Calculated properties

At the EAM (force field) level, Cu3Co (Pmm2) shows a frequency of the lowest Γ-point optical mode (negative values denote imaginary frequencies) of 104.9 cm-1.